formula & symmetry & theory & remark & ω_max(Γ) [cm^-1] \\
\hline
AgAl4Si & P4/mmm & PET-OMat-S (machine-learned potential) & without LO-TO splitting & 316 \\